Within DFT (r2SCAN), the interfacial oxygen interstitial in coincidence-matched Al3Sc(111)/TiN(111) with the TiN slab terminated by N (lowest-energy interstitial position, area per solute 0.87 nm², commensurate at 1:4 surface cells, twist angle of 0°, in-plane strains of -3.4% and -3.4% in TiN) (remark: not checked against measurements; an idealized interface, with no sites tried inside the TiN) is found to have an energy change on segregation from an interstitial site in bulk Al3Sc (negative if energetically favourable) of -1.07 eV.
interstitial H at the Σ5 (310)[001] symmetric tilt grain boundary in L12 Al3Sc (one solute atom per 1.06 nm²) was studied in DFT (r2SCAN) (remark: not checked against measurements), where its E_seg at the most stable site, relative to a bulk Al3Sc interstitial site (negative = bound) equals -0.74 eV.
interstitial H at the metastable form of the coincidence interface of Al3Sc(111) with N-terminated wurtzite AlN(000-1) (one impurity atom per 1.16 nm², near-coincidence match of 4:13 surface cells, in-plane rotation 13.9°, misfit accommodated by straining AlN 3.2% and 3.2%) was studied in DFT-PBEsol (remark: not checked against measurements; an idealized interface, with no sites tried inside the AlN; the clean interface may be only metastable), where its E_seg at the most stable site, relative to a bulk Al3Sc interstitial site (negative = bound) equals -1.09 eV.
interstitial B at the Al3Sc(111)/Ru(0001) coincidence interface (0.87 nm² of interface per solute atom, supercell with 3:13 surface cells, rotation angle 16.1°, in-plane strains in Ru of 2.7% and 2.7%) was studied in RPBE (remark: not checked against measurements; an idealized interface, with no sites tried inside the Ru), where its E_seg at the most stable site, relative to a bulk Al3Sc interstitial site (negative = bound) equals -1.30 eV.